Ca2Au3Zn4Al (space group C222); PBEsol; density of states within about 0.4 eV of the Fermi level: 0.417 states/eV per atom